{"formula": "RbAgSnCl6", "sg": "P312", "case": "on the lattice of CsAgSnCl6", "xc": "HSE06", "theoretical minimum direct band gap [eV]": 3.452}